DFT results

* In3Ga3P2As4 in Cm: PET-OMat-S (machine-learned potential) lowest q = 0 optical phonon frequency ν_opt (minus sign if imaginary) 42.04 cm^-1
* BaCl2 in Pnma, -3.6% biaxial strain in the (001) plane: GGA-PBEsol lowest q = 0 optical phonon frequency ν_opt (minus sign if imaginary) 43.97 cm^-1, mean high-frequency relative permittivity 3.496, mean long-wavelength refractive index 1.870; vs lab value: unstrained BaCl2 (α, Pnma): refractive index = 1.73 (at 589 nm)
* CuF in P6_3mc: GGA-PBE lowest q = 0 optical phonon frequency ν_opt (minus sign if imaginary) -59.01 cm^-1
* ordered Mg0.5Cd0.5S in R3m, +2% biaxial strain in the (0001) plane, other dimensions held: GGA-PBEsol lowest q = 0 optical phonon frequency ν_opt (minus sign if imaginary) 63.78 cm^-1
* NaNbS2 in P6_3/mmc, -3.6% biaxial strain in the (10-10) plane, other dimensions held: GGA-PBE lowest q = 0 optical phonon frequency ν_opt (minus sign if imaginary) 63.44 cm^-1
* YAl2Si2 in P-3m1, at 4 GPa: GGA-PBEsol lowest q = 0 optical phonon frequency ν_opt (minus sign if imaginary) 160.0 cm^-1
* FeIr6Pd in P4/mmm: MACE-MPA-0 (machine-learned potential) lowest q = 0 optical phonon frequency ν_opt (minus sign if imaginary) 92.76 cm^-1
* ordered Sn0.25Ge0.125Si0.625 in Cm: GGA-PBE lowest q = 0 optical phonon frequency ν_opt (minus sign if imaginary) 64.84 cm^-1
* Pb2InSbO6 in P4/mmm: PET-MAD-S 1.6 (machine-learned potential) lowest q = 0 optical phonon frequency ν_opt (minus sign if imaginary) -122.6 cm^-1
* SiO2 in I4_1/amd: GGA-PBEsol lowest q = 0 optical phonon frequency ν_opt (minus sign if imaginary) 337.2 cm^-1, mean high-frequency relative permittivity 3.256; vs lab value: SiO2 (amorphous): electronic permittivity = 2.13 (293 K, square of refractive index)
* Fe4Pt in I4/mmm: EAM (force field) lowest q = 0 optical phonon frequency ν_opt (minus sign if imaginary) 122.8 cm^-1
* Hf3ZrNb2N6 in P-3m1: MACE-MPA-0 (machine-learned potential) lowest q = 0 optical phonon frequency ν_opt (minus sign if imaginary) 62.72 cm^-1
* C15 NaPt2 in Fd-3m: GGA-PBE lowest q = 0 optical phonon frequency ν_opt (minus sign if imaginary) 73.18 cm^-1
* CsCl-type MgTl, +1.5% biaxial strain in the (001) plane: PET-MAD-S 1.6 (machine-learned potential) lowest q = 0 optical phonon frequency ν_opt (minus sign if imaginary) 141.4 cm^-1
* Zn4WO7 in F-43m: PET-MAD-S 1.6 (machine-learned potential) lowest q = 0 optical phonon frequency ν_opt (minus sign if imaginary) 69.94 cm^-1
* Pb3Ga8 in Immm: PET-OMat-S (machine-learned potential) lowest q = 0 optical phonon frequency ν_opt (minus sign if imaginary) -31.28 cm^-1
* HfZrCN in P4/mmm: GGA-PBE lowest q = 0 optical phonon frequency ν_opt (minus sign if imaginary) 183.5 cm^-1
* ordered MgS0.6Se0.4 in R3m: MACE-MPA-0 (machine-learned potential) lowest q = 0 optical phonon frequency ν_opt (minus sign if imaginary) 40.93 cm^-1
* CdZnGeO4 in Imma: MACE-MPA-0 (machine-learned potential) lowest q = 0 optical phonon frequency ν_opt (minus sign if imaginary) 61.71 cm^-1
* Mg2ZnO3 in I4/mmm, +3% shear strain between [001] and [110]: GGA-PBEsol lowest q = 0 optical phonon frequency ν_opt (minus sign if imaginary) 159.0 cm^-1, mean high-frequency relative permittivity 3.845, mean long-wavelength refractive index 1.961
* wurtzite CdSe: PBE+D3(BJ) lowest q = 0 optical phonon frequency ν_opt (minus sign if imaginary) 27.93 cm^-1
* Bi2Se2Te, nanosheet, -2% biaxial strain in its plane: GGA-PBE lowest q = 0 optical phonon frequency ν_opt (minus sign if imaginary) 39.35 cm^-1
* hexagonal La2O3 in P-3m1, +2.25% biaxial strain in the (0001) plane, other dimensions held: GGA-PBEsol lowest q = 0 optical phonon frequency ν_opt (minus sign if imaginary) 98.09 cm^-1, mean high-frequency relative permittivity 4.842, mean long-wavelength refractive index 2.200, birefringence (n_e − n_o) -0.004; vs lab value: unstrained La2O3 (P-3m1): electronic permittivity = 4 (refractive index squared), refractive index = 1.89 (at 2000 nm)
* MnGa2PbO6 in P-6m2: PET-OMat-S (machine-learned potential) lowest q = 0 optical phonon frequency ν_opt (minus sign if imaginary) -179.1 cm^-1
* CuBiO2 in Pnma: MACE-MPA-0 (machine-learned potential) lowest q = 0 optical phonon frequency ν_opt (minus sign if imaginary) 16.01 cm^-1
* LiBi in P4/mmm: CHGNet 0.3.0 (machine-learned potential) lowest q = 0 optical phonon frequency ν_opt (minus sign if imaginary) 89.50 cm^-1
* TiMnO4 in Cmmm: SevenNet-l3i5 (machine-learned potential) lowest q = 0 optical phonon frequency ν_opt (minus sign if imaginary) 131.6 cm^-1
* Ga4PBiSb2 in I-4: PET-OMat-S (machine-learned potential) lowest q = 0 optical phonon frequency ν_opt (minus sign if imaginary) 49.62 cm^-1
* TiW in Pm-3m, -1.2% uniaxial strain along [111]: SevenNet-0 (machine-learned potential) lowest q = 0 optical phonon frequency ν_opt (minus sign if imaginary) 161.2 cm^-1
* TaSe2 in P63/mmc, +1.5% biaxial strain in the (0001) plane: r²SCAN+rVV10 lowest q = 0 optical phonon frequency ν_opt (minus sign if imaginary) 17.28 cm^-1
* Ta2NbW2C5 in C2/m: PET-OMAD-S (machine-learned potential) lowest q = 0 optical phonon frequency ν_opt (minus sign if imaginary) 25.41 cm^-1
* 2H-TaS2 in P63/mmc, at 3 GPa: optB88-vdW lowest q = 0 optical phonon frequency ν_opt (minus sign if imaginary) 25.87 cm^-1